Experiment gives CdGa2S4 (thiogallate, I-4) a smallest direct gap of 3.25 eV (300 K, forbidden transition, optical). HSE06 gives CdGa2S4 (I-42m) a calculated direct band gap of 2.87 eV. Band-to-band tunnelling model with HSE06 gap and PBE momentum matrix elements predicts that a 7 um, 1E16/cm3 doped 3C-AlGaN₂ drift region has a common logarithm of the tunnelling current at the onset of breakdown of -16 A/cm².